Computed values

r-BS [R-3m] / DFT (LDA) / calculated band gap: 1.76 eV [measured: optical gap = 3.1 eV (rhombohedral (r-BS), powder, absorption onset at 400 nm, p-type, UV-vis absorption)]
Mo<sub>3</sub>VSi<sub>4</sub> [Pmmm] / DFT-PBEsol / V/N: 13.7 A^3/atom